NbHf2C3 (space group I4/mmm, no. 139) by HSE -> DOS within ~0.4 eV of E_F 0.181 states/eV per atom
Hf2NbPd9 (space group P4/mmm) by HSE -> DOS within ~0.4 eV of E_F 0.553 states/eV per atom
SnPtLa (space group P31m, no. 157), Sb_Sn, 1 in 9 by HISS -> DOS within ~0.4 eV of E_F 0.304 states/eV per atom
eta2-CuAl, Pd_Al (next to 5 Al and 6 Cu), 1 in 15 by mBEEF -> DOS within ~0.4 eV of E_F 0.221 states/eV per atom
RuGdO4 (space group P2_1/c, no. 14) by MS-B86bl (remark: not the ground state) -> DOS within ~0.4 eV of E_F 0.505 states/eV per atom, spin polarization around the Fermi energy 8.22 %, maximum spin magnetic moment on a single atom 6.810 μ_B
Ni6Pt (space group R-3, no. 148) by HSE -> DOS within ~0.4 eV of E_F 0.265 states/eV per atom, spin polarization around the Fermi energy -20.80 %, maximum spin magnetic moment on a single atom 1.034 μ_B
Ta4NbVN6 (space group P-6), neutral Ta vacancy (site 1 of 3), 36-atom cell by HSE -> DOS within ~0.4 eV of E_F 0.188 states/eV per atom
MoCs2F6 (space group P-3m1, no. 164), H_i^0, 27-atom cell by GGA-PBEsol -> DOS within ~0.4 eV of E_F 0.359 states/eV per atom, spin polarization around the Fermi energy 100 %, net μ_spin per cell 7 μ_B, maximum spin magnetic moment on a single atom 1.450 μ_B
Cd3Zn3NiMn (space group Amm2, no. 38) by rev-vdW-DF2 -> DOS within ~0.4 eV of E_F 0.429 states/eV per atom, spin polarization around the Fermi energy -18.72 %, maximum spin magnetic moment on a single atom 3.198 μ_B
InZn2Mg5 (space group Fmmm, no. 69) by r²SCAN -> DOS within ~0.4 eV of E_F 0.365 states/eV per atom
Ni3PdLaB (space group P6/mmm, no. 191) by HSE -> DOS within ~0.4 eV of E_F 0.337 states/eV per atom
TaWMo2N4 (space group C2), neutral Ta-on-Mo antisite (site 2 of 2), 24-atom cell by HSE -> DOS within ~0.4 eV of E_F 0.395 states/eV per atom
La4Ba2Sb3O2 (space group I4/mmm, no. 139), B_i^0, 33-atom cell by GGA-PBEsol -> DOS within ~0.4 eV of E_F 0.458 states/eV per atom
PtZrSi2 (space group Cmcm, no. 63), As_Si (3-fold site), 1 in 36 by r²SCAN -> DOS within ~0.4 eV of E_F 0.232 states/eV per atom
A15 Cr, Pd_Cr (12-fold site), 1 in 32 by LAK -> DOS within ~0.4 eV of E_F 0.733 states/eV per atom
Al4Ti2Sc (space group I4/mmm, no. 139) by GGA-PBEsol -> DOS within ~0.4 eV of E_F 0.902 states/eV per atom
Al3Co4Ti2 (space group P-3m1, no. 164), Ti_Co^0 (8-fold site), 36-atom cell by MVS -> DOS within ~0.4 eV of E_F 0.497 states/eV per atom, spin polarization around the Fermi energy 17.09 %, net μ_spin per cell 16.22 μ_B, maximum spin magnetic moment on a single atom 1.349 μ_B
RhFe4Cr (space group F-43m, no. 216), Rh_Cr^0, 24-atom cell by GGA-PBEsol (remark: doubtful) -> DOS within ~0.4 eV of E_F 0.997 states/eV per atom, spin polarization around the Fermi energy 13.85 %, net μ_spin per cell 23.92 μ_B, maximum spin magnetic moment on a single atom 2.356 μ_B
AlPtHf (space group P-62c, no. 190), Va_Hf^0, 36-atom cell by GGA-PBEsol -> DOS within ~0.4 eV of E_F 0.469 states/eV per atom
MoHfN (space group P4/nmm, no. 129), Se_N, 1 in 8 by optB88-vdW -> DOS within ~0.4 eV of E_F 0.392 states/eV per atom
AlGa2Pt4Sr (space group R-3m, no. 166) by GGA-PBEsol -> DOS within ~0.4 eV of E_F 0.370 states/eV per atom
Co3Ru3WTi (space group P-4m2, no. 115), Ru_Ti^0, 32-atom cell by HSE -> DOS within ~0.4 eV of E_F 0.600 states/eV per atom
Ag4PdSr (space group F-43m, no. 216), Y_Sr, 1 in 4 by optB88-vdW (remark: doubtful: the average over energy may be far from the value at the Fermi level itself, and can even change the other way) -> DOS within ~0.4 eV of E_F 0.333 states/eV per atom
Ti2CoPd (space group P4/mmm) by HISS -> DOS within ~0.4 eV of E_F 0.419 states/eV per atom, spin polarization around the Fermi energy 42.38 %, maximum spin magnetic moment on a single atom 1.747 μ_B